Relaxed structures from a DFT study of interstitial F at the Ga core of the 30° Shockley partial in GaSb (F-43m)

They can include metastable forms and reference structures, such as a clean host or a free molecule. Learned potentials proposed many of the starting structures, and made any amorphous part.

The defect in the perfect supercell (FGa288Sb288, charge -1), relaxed in r2SCAN:
577
Lattice="22.5373 -21.2484 0 22.5373 21.2484 0 0 0 17.3492" pbc="T T T"
Sb 22.537 -18.593 -0.001
Ga 25.041 -17.706 -0.001
Sb 17.527 -15.052 -0.001
Sb 25.043 -15.05 -0.001
Ga 20.031 -14.166 -0.001
Sb 12.519 -11.508 -0.001
Sb 20.029 -11.511 0.001
Ga 15.023 -10.624 -0.002
Ga 22.533 -10.626 0.001
Sb 15.025 -7.968 -0.001
Sb 22.537 -7.97 0
Ga 10.017 -7.081 -0.001
Ga 17.53 -7.083 -0.001
Sb 10.017 -4.426 -0.001
Sb 17.53 -4.427 -0.001
Sb 25.044 -4.429 -0.001
Sb 40.064 -4.43 -0.001
Ga 5.008 -3.539 -0.001
Ga 12.522 -3.54 -0.001
Ga 20.035 -3.542 -0.001
Sb 5.009 -0.884 -0.001
Sb 12.522 -0.886 -0.001
Sb 20.035 -0.887 0
Sb 27.546 -0.885 0
Sb 35.056 -0.888 -0.001
Sb 42.569 -0.887 -0.001
Ga -0.002 0 -0.001
Ga 7.513 0.004 -0.001
Ga 15.029 -0.005 0.003
Ga 22.539 -0.001 -0.001
Ga 30.049 0.005 0.001
Ga 37.559 -0.002 -0.001
Sb 15.03 2.647 0.008
Sb 7.514 2.658 -0.001
Sb 22.538 2.655 0
Sb 30.048 2.66 0.001
Sb 37.56 2.655 -0.001
Ga 10.021 3.542 0.001
Ga 17.531 3.541 0.003
Ga 25.041 3.542 -0.001
Ga 32.553 3.543 -0.001
Ga 40.064 3.541 -0.001
Sb 10.023 6.194 0
Sb 17.531 6.196 0.004
Sb 25.041 6.198 0
Sb 32.553 6.199 -0.001
Ga 12.526 7.095 0.009
Ga 20.034 7.081 0.003
Ga 27.544 7.086 -0.001
Ga 35.056 7.084 -0.001
Sb 12.51 9.746 0.007
Sb 20.042 9.738 0.008
Sb 27.545 9.741 -0.001
Ga 15.015 10.615 0.009
Ga 22.542 10.624 0.004
Ga 30.049 10.626 -0.001
Sb 15.029 13.274 0
Sb 22.537 13.28 -0.001
Sb 30.05 13.282 -0.001
Ga 17.529 14.161 0.001
Ga 25.04 14.167 -0.001
Sb 25.041 16.823 -0.001
Ga 20.03 17.705 -0.001
Ga 21.284 -17.707 2.168
Sb 21.285 -15.052 2.167
Sb 28.801 -15.048 2.166
Ga 16.275 -14.166 2.168
Ga 23.79 -14.166 2.167
Sb 16.273 -11.51 2.168
Sb 23.788 -11.51 2.168
Sb 31.307 -11.508 2.165
Ga 11.268 -10.623 2.167
Ga 18.776 -10.625 2.167
Ga 26.295 -10.627 2.167
Sb 11.269 -7.967 2.168
Sb 18.781 -7.969 2.168
Sb 26.298 -7.97 2.165
Sb 33.806 -7.974 2.165
Ga 13.773 -7.083 2.167
Ga 21.286 -7.084 2.168
Ga 28.808 -7.091 2.157
Ga 36.31 -7.09 2.167
Sb 6.261 -4.425 2.168
Sb 13.774 -4.428 2.167
Sb 21.286 -4.428 2.168
Sb 28.8 -4.431 2.165
Sb 36.308 -4.431 2.166
Ga 8.765 -3.539 2.168
Ga 16.279 -3.543 2.17
Ga 23.792 -3.543 2.167
Ga 31.304 -3.543 2.167
Ga 38.81 -3.546 2.167
Sb 1.252 -0.885 2.168
Sb 8.766 -0.884 2.168
Sb 16.28 -0.889 2.172
Sb 23.79 -0.886 2.168
Sb 31.3 -0.885 2.168
Sb 38.812 -0.888 2.167
Ga 3.756 0.002 2.168
Ga 11.271 0.001 2.169
Ga 18.783 -0.001 2.169
Ga 26.294 0 2.168
Ga 33.805 -0.001 2.167
Ga 41.316 -0.002 2.168
Sb 3.758 2.658 2.167
Sb 11.271 2.654 2.17
Sb 18.783 2.654 2.171
Sb 26.293 2.657 2.168
Sb 33.804 2.656 2.168
Sb 41.317 2.655 2.168
Ga 6.263 3.545 2.168
Ga 13.776 3.542 2.173
Ga 21.287 3.541 2.17
Ga 28.795 3.547 2.167
Ga 36.308 3.541 2.168
Sb 13.774 6.195 2.174
Sb 21.287 6.196 2.171
Sb 28.796 6.202 2.168
Sb 36.308 6.197 2.168
Ga 8.771 7.085 2.167
Ga 16.277 7.083 2.172
Ga 23.79 7.083 2.169
Ga 31.301 7.085 2.168
Sb 16.279 9.738 2.174
Sb 23.792 9.739 2.172
Sb 31.301 9.741 2.168
Ga 11.281 10.615 2.187
Ga 18.781 10.621 2.173
Ga 26.294 10.626 2.17
Sb 18.783 13.278 2.17
Sb 26.295 13.281 2.167
Ga 21.285 14.164 2.169
Ga 28.798 14.168 2.168
Sb 21.285 16.821 2.168
Ga 23.788 17.708 2.168
Sb 22.537 -18.592 4.336
Ga 25.042 -17.706 4.336
Sb 17.527 -15.052 4.336
Sb 25.043 -15.05 4.336
Ga 20.031 -14.166 4.336
Ga 27.549 -14.164 4.336
Sb 12.519 -11.509 4.337
Sb 20.028 -11.511 4.335
Sb 27.548 -11.508 4.337
Ga 15.022 -10.624 4.337
Ga 22.531 -10.625 4.332
Ga 30.059 -10.628 4.332
Sb 15.024 -7.968 4.336
Sb 22.539 -7.969 4.335
Sb 30.052 -7.97 4.333
Ga 10.017 -7.081 4.337
Ga 17.529 -7.085 4.336
Ga 25.047 -7.085 4.335
Ga 32.56 -7.091 4.332
Sb 10.018 -4.426 4.337
Sb 17.531 -4.43 4.337
Sb 25.043 -4.428 4.335
Sb 32.552 -4.431 4.337
Sb 40.064 -4.43 4.337
Ga 5.008 -3.539 4.336
Ga 12.523 -3.542 4.336
Ga 20.035 -3.543 4.337
Ga 27.549 -3.546 4.335
Ga 35.056 -3.546 4.336
Sb 5.009 -0.884 4.337
Sb 12.524 -0.888 4.336
Sb 20.035 -0.887 4.338
Sb 27.546 -0.887 4.335
Sb 35.056 -0.888 4.336
Sb 42.569 -0.887 4.337
Ga -0.002 0 4.336
Ga 7.514 0.004 4.337
Ga 15.027 0.003 4.339
Ga 22.539 -0.001 4.337
Ga 30.048 0.006 4.333
Ga 37.56 -0.002 4.336
Sb 7.515 2.658 4.337
Sb 15.025 2.658 4.343
Sb 22.539 2.655 4.338
Sb 30.047 2.661 4.335
Sb 37.56 2.655 4.336
Ga 10.02 3.546 4.337
Ga 17.53 3.542 4.339
Ga 25.042 3.542 4.337
Ga 32.553 3.543 4.336
Ga 40.064 3.54 4.336
Sb 10.02 6.2 4.339
Sb 17.529 6.197 4.341
Sb 25.042 6.198 4.338
Sb 32.553 6.199 4.336
Ga 12.527 7.087 4.345
Ga 20.032 7.082 4.339
Ga 27.545 7.086 4.337
Ga 35.056 7.084 4.336
Sb 20.031 9.738 4.343
Sb 27.547 9.741 4.338
Ga 15.023 10.617 4.345
Ga 22.535 10.623 4.339
Ga 30.05 10.626 4.337
Sb 15.023 13.276 4.339
Sb 22.54 13.28 4.336
Sb 30.05 13.282 4.337
Ga 17.525 14.161 4.337
Ga 25.042 14.166 4.336
Sb 25.041 16.822 4.337
Ga 20.03 17.705 4.337
Sb 12.518 9.741 4.366
Ga 21.283 -17.708 6.504
Sb 21.283 -15.052 6.504
Sb 28.8 -15.049 6.505
Ga 16.276 -14.165 6.505
Ga 23.788 -14.167 6.504
Sb 16.275 -11.509 6.505
Sb 23.779 -11.511 6.5
Sb 31.319 -11.507 6.492
Ga 11.268 -10.623 6.505
Ga 18.779 -10.625 6.505
Ga 26.282 -10.626 6.499
Sb 11.269 -7.967 6.505
Sb 18.781 -7.969 6.505
Sb 26.297 -7.969 6.504
Sb 33.808 -7.986 6.492
Ga 13.773 -7.082 6.505
Ga 21.286 -7.085 6.504
Ga 28.807 -7.09 6.51
Ga 36.307 -7.088 6.51
Sb 6.261 -4.426 6.505
Sb 13.774 -4.427 6.506
Sb 21.287 -4.428 6.505
Sb 28.799 -4.43 6.504
Sb 36.308 -4.43 6.505
Ga 8.765 -3.539 6.505
Ga 16.279 -3.543 6.505
Ga 23.793 -3.544 6.506
Ga 31.299 -3.53 6.499
Ga 38.811 -3.545 6.506
Sb 1.252 -0.885 6.505
Sb 8.766 -0.884 6.505
Sb 16.279 -0.889 6.505
Sb 23.791 -0.887 6.506
Sb 31.298 -0.876 6.5
Sb 38.812 -0.887 6.505
Ga 3.756 0.002 6.505
Ga 11.272 -0.001 6.503
Ga 18.783 0 6.506
Ga 26.295 0 6.504
Ga 33.805 0.001 6.504
Ga 41.316 -0.001 6.505
Sb 3.757 2.657 6.505
Sb 11.273 2.652 6.503
Sb 18.782 2.655 6.507
Sb 26.294 2.656 6.505
Sb 33.805 2.657 6.504
Sb 41.316 2.655 6.505
Ga 6.262 3.545 6.506
Ga 21.286 3.541 6.506
Ga 28.797 3.544 6.505
Ga 36.309 3.542 6.504
Ga 13.773 3.553 6.511
Sb 13.767 6.208 6.522
Sb 21.286 6.197 6.507
Sb 28.797 6.2 6.506
Sb 36.309 6.198 6.505
Ga 8.768 7.087 6.51
Ga 16.272 7.086 6.507
Ga 23.789 7.083 6.506
Ga 31.301 7.084 6.505
Sb 16.265 9.741 6.522
Sb 23.792 9.739 6.505
Sb 31.301 9.74 6.506
Ga 18.769 10.621 6.511
Ga 26.294 10.626 6.505
Sb 18.786 13.278 6.503
Sb 26.294 13.282 6.506
Ga 21.286 14.164 6.503
Ga 28.797 14.167 6.505
Sb 21.285 16.82 6.505
Ga 23.787 17.707 6.505
Ga 11.309 10.595 6.578
Ga 30.028 -10.636 8.636
Ga 32.557 -7.059 8.635
Sb 22.535 -18.593 8.673
Ga 25.039 -17.707 8.673
Sb 17.528 -15.051 8.673
Sb 25.04 -15.052 8.673
Ga 20.032 -14.166 8.674
Ga 27.545 -14.166 8.673
Sb 12.52 -11.508 8.674
Sb 20.031 -11.51 8.673
Sb 27.525 -11.509 8.666
Ga 15.024 -10.624 8.674
Ga 22.535 -10.626 8.674
Sb 15.025 -7.968 8.674
Sb 22.537 -7.969 8.672
Sb 30.056 -7.973 8.678
Ga 10.016 -7.081 8.674
Ga 17.53 -7.083 8.674
Ga 25.043 -7.087 8.672
Sb 10.017 -4.426 8.674
Sb 17.531 -4.428 8.674
Sb 25.045 -4.429 8.674
Sb 32.546 -4.407 8.665
Sb 40.064 -4.43 8.675
Ga 5.007 -3.54 8.673
Ga 12.521 -3.54 8.674
Ga 20.036 -3.543 8.674
Ga 27.55 -3.541 8.673
Ga 35.057 -3.541 8.673
Sb 5.009 -0.885 8.674
Sb 12.522 -0.885 8.675
Sb 20.035 -0.887 8.675
Sb 27.546 -0.884 8.672
Sb 35.057 -0.884 8.673
Sb 42.569 -0.887 8.673
Ga -0.002 -0.001 8.673
Ga 7.513 0.004 8.673
Ga 15.027 -0.002 8.673
Ga 22.539 -0.001 8.675
Ga 30.05 0.003 8.674
Ga 37.56 0.001 8.673
Sb 7.515 2.658 8.675
Sb 15.028 2.651 8.672
Sb 22.538 2.655 8.675
Sb 30.049 2.659 8.674
Sb 37.561 2.657 8.673
Ga 10.023 3.542 8.669
Ga 17.529 3.544 8.675
Ga 25.042 3.541 8.674
Ga 32.553 3.543 8.674
Ga 40.065 3.542 8.673
Sb 10.036 6.191 8.665
Sb 17.527 6.198 8.676
Sb 25.041 6.198 8.675
Sb 32.553 6.199 8.674
Ga 20.03 7.082 8.675
Ga 27.544 7.085 8.674
Ga 35.057 7.084 8.674
Ga 12.523 7.162 8.676
Sb 20.038 9.738 8.672
Sb 27.545 9.741 8.675
Ga 14.951 10.596 8.676
Ga 22.539 10.624 8.673
Ga 30.049 10.626 8.674
Sb 15.036 13.263 8.665
Sb 22.537 13.28 8.675
Sb 30.05 13.282 8.674
Ga 17.529 14.159 8.669
Ga 25.039 14.166 8.674
Sb 25.041 16.822 8.674
Ga 20.029 17.705 8.673
Sb 12.432 9.801 8.838
Ga 21.285 -17.705 10.842
Sb 28.783 -15.068 10.845
Sb 21.285 -15.05 10.842
Ga 16.276 -14.165 10.842
Ga 23.789 -14.165 10.843
Sb 31.224 -11.57 10.79
Sb 16.276 -11.509 10.842
Sb 23.788 -11.509 10.841
Ga 11.268 -10.623 10.842
Ga 18.78 -10.625 10.842
Sb 11.269 -7.967 10.842
Sb 18.782 -7.969 10.842
Sb 26.293 -7.973 10.838
Sb 33.836 -7.875 10.79
Ga 13.773 -7.082 10.842
Ga 21.288 -7.085 10.842
Ga 28.796 -7.081 10.847
Ga 36.341 -7.06 10.821
Sb 6.26 -4.426 10.842
Sb 13.774 -4.427 10.843
Sb 21.288 -4.428 10.843
Sb 28.802 -4.424 10.838
Sb 36.32 -4.408 10.845
Ga 8.764 -3.539 10.842
Ga 16.279 -3.541 10.843
Ga 23.794 -3.544 10.843
Ga 38.819 -3.53 10.843
Sb 1.248 -0.889 10.842
Sb 8.765 -0.884 10.842
Sb 16.278 -0.886 10.843
Sb 23.791 -0.887 10.843
Sb 31.301 -0.883 10.841
Sb 38.818 -0.876 10.842
Ga 3.751 -0.005 10.842
Ga 11.269 0.004 10.843
Ga 18.782 0 10.843
Ga 26.296 -0.001 10.843
Ga 33.805 0.001 10.843
Ga 41.321 0.005 10.842
Sb 3.749 2.648 10.842
Sb 11.27 2.658 10.843
Sb 18.781 2.656 10.844
Sb 26.294 2.656 10.843
Sb 33.805 2.657 10.842
Sb 41.319 2.659 10.842
Ga 6.251 3.532 10.843
Ga 13.776 3.541 10.838
Ga 21.285 3.542 10.844
Ga 28.797 3.544 10.843
Ga 36.309 3.542 10.842
Sb 13.772 6.19 10.824
Sb 21.284 6.197 10.844
Sb 28.797 6.2 10.843
Sb 36.309 6.199 10.842
Ga 8.753 7.045 10.821
Ga 16.272 7.085 10.846
Ga 23.788 7.083 10.843
Ga 31.301 7.084 10.843
Sb 16.282 9.741 10.825
Sb 23.789 9.739 10.843
Sb 31.301 9.74 10.843
Ga 18.781 10.62 10.837
Ga 26.292 10.625 10.843
Sb 18.779 13.277 10.842
Sb 26.293 13.281 10.843
Ga 21.28 14.163 10.843
Ga 28.797 14.167 10.842
Sb 21.282 16.819 10.842
Ga 23.785 17.704 10.842
Ga 26.296 -10.632 10.855
Ga 31.31 -3.54 10.855
Ga 33.593 -10.473 11.218
F 32.639 -9.799 12.861
Sb 22.535 -18.594 13.011
Ga 25.038 -17.708 13.011
Sb 17.528 -15.05 13.011
Sb 25.04 -15.053 13.011
Ga 20.033 -14.165 13.011
Ga 27.54 -14.153 13.011
Sb 12.52 -11.508 13.011
Sb 20.032 -11.51 13.011
Sb 27.554 -11.502 13.021
Ga 15.024 -10.624 13.011
Ga 22.537 -10.626 13.011
Ga 30.092 -10.623 12.99
Sb 15.025 -7.968 13.011
Sb 22.539 -7.97 13.011
Sb 30.043 -7.964 13.004
Ga 10.016 -7.081 13.011
Ga 17.53 -7.084 13.011
Ga 25.047 -7.087 13.01
Ga 32.566 -7.123 12.99
Sb 10.017 -4.425 13.011
Sb 17.531 -4.428 13.011
Sb 25.046 -4.43 13.011
Sb 32.548 -4.437 13.021
Sb 40.065 -4.43 13.011
Ga 5.007 -3.54 13.011
Ga 12.522 -3.54 13.011
Ga 20.036 -3.542 13.011
Ga 27.552 -3.544 13.01
Ga 35.043 -3.541 13.011
Sb 5.008 -0.885 13.011
Sb 12.522 -0.885 13.011
Sb 20.035 -0.886 13.012
Sb 27.547 -0.887 13.011
Sb 35.059 -0.884 13.011
Sb 42.569 -0.887 13.011
Ga -0.003 -0.001 13.011
Ga 7.513 0.003 13.011
Ga 15.026 0.002 13.012
Ga 22.539 -0.001 13.011
Ga 30.051 0.002 13.011
Ga 37.561 0.002 13.011
Sb 7.514 2.657 13.011
Sb 15.024 2.656 13.012
Sb 22.538 2.655 13.012
Sb 30.049 2.658 13.011
Sb 37.562 2.658 13.011
Ga 17.528 3.543 13.013
Ga 25.041 3.542 13.011
Ga 32.553 3.543 13.011
Ga 40.065 3.542 13.011
Ga 10.018 3.554 13.01
Sb 10.019 6.207 13.009
Sb 17.528 6.197 13.012
Sb 25.041 6.198 13.012
Sb 32.553 6.199 13.011
Ga 12.547 7.044 13.014
Ga 20.031 7.083 13.013
Ga 27.544 7.085 13.011
Ga 35.057 7.084 13.011
Sb 20.032 9.739 13.012
Sb 27.545 9.741 13.011
Ga 15.069 10.611 13.014
Ga 22.534 10.623 13.012
Ga 30.049 10.626 13.011
Sb 15.015 13.274 13.009
Sb 22.537 13.28 13.011
Sb 30.05 13.282 13.011
Ga 17.516 14.159 13.01
Ga 25.039 14.166 13.011
Sb 25.041 16.822 13.011
Ga 20.029 17.704 13.011
Sb 12.605 9.678 13.058
Ga 11.27 10.623 15.144
Ga 21.283 -17.707 15.18
Sb 21.284 -15.052 15.18
Sb 28.796 -15.053 15.176
Ga 16.276 -14.165 15.18
Ga 23.788 -14.166 15.179
Sb 16.276 -11.509 15.18
Sb 23.782 -11.511 15.183
Sb 31.302 -11.52 15.181
Ga 11.267 -10.623 15.179
Ga 18.78 -10.625 15.18
Ga 26.287 -10.631 15.175
Sb 11.269 -7.967 15.179
Sb 18.782 -7.969 15.18
Sb 26.293 -7.973 15.181
Sb 33.815 -7.966 15.18
Ga 13.773 -7.082 15.179
Ga 21.287 -7.085 15.179
Ga 28.799 -7.084 15.166
Ga 36.307 -7.082 15.187
Sb 6.26 -4.426 15.18
Sb 13.774 -4.427 15.18
Sb 21.288 -4.428 15.18
Sb 28.801 -4.425 15.181
Sb 36.311 -4.425 15.176
Ga 8.764 -3.539 15.18
Ga 16.279 -3.542 15.18
Ga 23.793 -3.544 15.179
Ga 31.306 -3.533 15.175
Ga 38.812 -3.542 15.178
Sb 1.251 -0.886 15.18
Sb 8.765 -0.885 15.18
Sb 16.278 -0.887 15.18
Sb 23.791 -0.887 15.18
Sb 31.299 -0.878 15.183
Sb 38.814 -0.885 15.179
Ga 3.755 0 15.18
Ga 11.27 0.003 15.179
Ga 18.782 0 15.18
Ga 26.296 -0.001 15.179
Ga 33.805 0.001 15.179
Ga 41.317 0 15.18
Sb 3.755 2.655 15.179
Sb 11.27 2.656 15.179
Sb 18.782 2.655 15.181
Sb 26.294 2.656 15.18
Sb 33.805 2.658 15.18
Sb 41.317 2.656 15.18
Ga 6.259 3.542 15.178
Ga 13.779 3.531 15.191
Ga 21.285 3.541 15.181
Ga 28.797 3.543 15.18
Ga 36.309 3.543 15.18
Sb 13.779 6.18 15.197
Sb 21.285 6.197 15.181
Sb 28.797 6.199 15.18
Sb 36.309 6.199 15.18
Ga 8.763 7.085 15.187
Ga 16.278 7.082 15.184
Ga 23.788 7.083 15.181
Ga 31.301 7.084 15.18
Sb 16.294 9.738 15.197
Sb 23.79 9.739 15.18
Sb 31.301 9.74 15.18
Ga 18.791 10.622 15.191
Ga 26.292 10.626 15.18
Sb 18.78 13.279 15.179
Sb 26.293 13.281 15.18
Ga 21.282 14.164 15.179
Ga 28.797 14.167 15.18
Sb 21.284 16.821 15.18
Ga 23.787 17.707 15.18
Ga 27.549 -14.163 17.345
Sb 27.544 -11.508 17.347
Ga 30.056 -10.637 17.34
Sb 30.058 -7.974 17.336
Ga 25.043 -7.086 17.347
Ga 32.567 -7.085 17.339
Sb 32.55 -4.426 17.347
Ga 27.549 -3.542 17.347
Ga 35.056 -3.546 17.345
